Simulation summary

| Compound | Space group | Functional | Result | lab value |
|---|---|---|---|---|
| In₂PAs | F4̄3m, No. 216 | DFT-r2SCAN | ρ 5.142 g/cm³; average distance from each atom to its closest neighbor 2.585 Å; cell parameter a 12.01 Å | - |
| CsLiSO | P3m1, No. 156 | DFT-PBE | ρ 2.983 g/cm³; average distance from each atom to its closest neighbor 2.166 Å; cell parameter a 4.841 Å; c-axis length 10.31 Å; average Cs-site bond length (first coordination sphere) 3.231 Å | - |
| Na2BiPO6 | R-3 | DFT-PBEsol | ρ 5.938 g/cm³; average distance from each atom to its closest neighbor 1.877 Å; cell parameter a 5.377 Å; c-axis length 12.80 Å; average distance from the P site to its 6 nearest neighbors 1.733 Å | - |
| CaPbHf2O6 | Pmm2 | DFT-PBEsol | ρ 8.435 g/cm³; average distance from each atom to its closest neighbor 2.106 Å; cell parameter a 4.053 Å; cell parameter along the b axis 8.130 Å; c-axis length 4.184 Å; average distance from the Hf site to its 6 nearest neighbors 2.065 Å | - |
| Ta2ZrCN2 | Cm | DFT-PBE | ρ 11.00 g/cm³; average distance from each atom to its closest neighbor 2.118 Å; cell parameter a 10.64 Å; cell parameter along the b axis 5.986 Å; c-axis length 5.423 Å; angle β between the conventional lattice vectors a and c 120.5 degrees | - |
| ZrSi7C8 | P3m1 | DFT-PBE | ρ 3.551 g/cm³; average distance from each atom to its closest neighbor 1.921 Å; cell parameter a 3.146 Å; c-axis length 20.95 Å; average distance from the Zr site to its 4 nearest neighbors 2.128 Å | - |
| SnO2 | P42/nmc | DFT-PBEsol | ρ 7.362 g/cm³; average distance from each atom to its closest neighbor 2.029 Å; cell parameter a 3.552 Å; c-axis length 5.389 Å; average distance from the Sn site to its 4 nearest neighbors 2.029 Å | SnO2 (tetragonal, P42/mnm): density 6.85 g/cm³ (298 K) |
| AuGaS2 | P3m1 | r²SCAN+D3(BJ) | ρ 6.223 g/cm³; average distance from each atom to its closest neighbor 2.368 Å; cell parameter a 3.924 Å; c-axis length 13.24 Å; average distance from the Au site to its 4 nearest neighbors 2.354 Å | - |